Crystal & Symmetry & Functional & Electronic density of states near the Fermi level (within about 0.2 eV) [states/eV per atom] \\
\hline
Ti$_2$HfCN$_2$ & I4/mmm, #139 & AM05 & 0.361 \\